Simulation summary

DFT-LDA predicts that a freestanding sheet of Al3Se2S has a ΔEf of -0.78 eV per atom. GGA-PBE gives ordered RuNiSi0.5Ge0.5 (P3m1, #156) a ΔEf of -0.28 eV per atom. r2SCAN+rVV10 gives ordered Sn0.25Si0.25Ge0.5S2 (C2, #5) (remark: doubtful: it includes the strain energy of another functional's geometry) a ΔEf of -0.49 eV per atom. r²SCAN predicts that ordered Si0.5Ge2.5N4 (R-3m, #166) has a ΔEf of -0.27 eV per atom. r²SCAN predicts that W2CrMoO12 (P4, #75) (remark: doubtful: it includes the strain energy of another functional's geometry) has a ΔEf of -1.98 eV per atom. GGA-PBE predicts that YCuZn2 (Fm-3m, #225) has a ΔEf of -0.23 eV per atom. RPBE gives ordered Al0.5Ga0.5N (Pmn21, #31) (remark: doubtful: it includes the strain energy of another functional's geometry) a ΔEf of -0.79 eV per atom. optB86b-vdW predicts that NbOI2 (C2, #5) (remark: doubtful: it includes the strain energy of another functional's geometry) has a ΔEf of -1.64 eV per atom. GGA-PBE predicts that PdZnAl (F-43m, #216) (remark: doubtful: it includes the strain energy of another functional's geometry) has a ΔEf of -0.40 eV per atom. PBE+D3(BJ) predicts that a freestanding sheet of Pt3SSe5 (P31m, #157) (1 monolayer) has a ΔEf of -0.24 eV per atom. PET-MAD-S 1.6 (machine-learned potential) gives a sheet of TaSnS2Se2 (Pm) (1 layer) (remark: doubtful: it includes the strain energy of another functional's geometry) a ΔEf of -0.72 eV per atom. DFT-LDA predicts that ordered Si2Sn0.5Ge0.5C (I-4, #82) has a ΔEf of 0.24 eV per atom. MACE-MPA-0 (machine-learned potential) predicts that Cd3Al2SnO8 (Cm, #8) has a ΔEf of -1.96 eV per atom. r²SCAN predicts that a freestanding sheet of ordered Al0.875Ga0.125Te0.25Se0.25S0.5 has a ΔEf of -0.80 eV per atom. GGA-PBE gives zinc-blende NbN (F-43m) a ΔEf of -0.72 eV per atom. In the lab, NbN (phase not stated) shows a formation enthalpy of -236.4 kJ/mol (298.15 K). GGA-PBEsol predicts that GaB3N2P2 (Cm, #8) has a ΔEf of -0.22 eV per atom.